Computed values

Q: What does LAK give for La2Mn2O3Te2 (I4/mmm) (keeping the La2Mn2O3Se2 lattice)?
A: The largest local magnetic moment (spin contribution) is 4.277 μ_B.

Task: estimate the HLE17 result for YCrF6 (R-3) (biaxial ε∥ = -1.5%, (0001) plane).
Answer: largest local magnetic moment (spin contribution) 2.934 μ_B